Simulation summary

crystal	symmetry	case	theory	remark	enthalpy of formation [eV per atom]	experiment
Sn₂Ge₂SSe₃	Pm	-	optB88-vdW	doubtful: it includes the strain energy of another functional's geometry	-0.39	-
Co₂GeSi	P2₁	-	LDA	doubtful: it includes the strain energy of another functional's geometry	-0.41	-
La₂YSc₃O₉	P3m1	-	LDA	doubtful: it includes the strain energy of another functional's geometry	-3.70	-
ScLuAl₂O₆	P4/mmm	-	SevenNet-0 (machine-learned potential)	-	-3.03	-
Nb₂S₅	Cmmm	-	LDA	doubtful: it includes the strain energy of another functional's geometry	-0.73	-
LiTl₃Ga₃Bi	P4mm	-	revPBE+D3(BJ)	doubtful: it includes the strain energy of another functional's geometry	-0.06	-
InGa2P3	Cc	-	PBE	doubtful: it includes the strain energy of another functional's geometry	-0.32	-
FePtCo6	Cmcm	-	PBEsol	-	0.00	-
MgGeN₂	P3m1	-	LDA	-	-0.81	-
AlBN₂	P-6m2	-	PBE+D3	-	-0.42	-
NbSiCSn	Pmm2	-	PET-OMat-S (machine-learned potential)	-	0.47	-
BiTaSe₄	Cmmm	-	PBE	-	-0.35	-
NaLiNb₂S₆	R32	-	PBEsol	-	-0.92	-
LiFeS₂	C2/m	-	PET-OMat-S (machine-learned potential)	-	-0.73	-
TiSiO₄	P2	-	PBE	-	-2.91	-
ZrSi₂	Fm-3m	-	r²SCAN+rVV10	doubtful: it includes the strain energy of another functional's geometry	0.24	ZrSi2 (Cmcm): formation enthalpy -158.99 kJ/mol
Ti₂PtZn	P4mm	-	LDA	doubtful: it includes the strain energy of another functional's geometry	-0.52	-
V₂SiGe	Pmmm	-	PBEsol	-	-0.26	-
ZrSSe	P2/m	-	PBE+D3(BJ)	-	-1.50	-
HfZr3S8	R-3m	-	SevenNet-0 (machine-learned potential)	-	-1.39	-
RuBiCl	P3m1	-	rev-vdW-DF2	-	0.09	-
Hf₂Nb	P-3m1	-	PBE	-	0.15	-
Li2SrTa2Se7	I4/mmm	-	r2SCAN	-	-1.06	-
Sc₂O₃	P-42₁c	-	PBEsol	-	-3.45	Sc2O3 (Ia-3): formation enthalpy -1918.8 kJ/mol (298 K)
Sr₃LaTaAl₃O₁₂	Amm2	-	PBEsol	-	-3.12	-
RuRhAl₂	P2/m	P2/m site ordering	r2SCAN	-	-1.00	-
ilmenite CdSnO₃	-	-	MACE-MPA-0 (machine-learned potential)	-	-1.59	-
Zr₂HfO₆	Immm	-	SevenNet-l3i5 (machine-learned potential)	-	-3.34	-
K5SrCaP3	I-4m2	-	PET-OMat-S+D3(BJ) (machine-learned potential)	-	-0.54	-
InSe	P63/mmc	-	r²SCAN+D4	-	-0.52	InSe (phase not stated): formation enthalpy -28 kcal/mol (298 K)
W₃TaSi₈	Immm	-	PET-OMat-S (machine-learned potential)	-	-0.34	-
DyNi₂As₄	Fddd	-	PBE	-	-0.35	-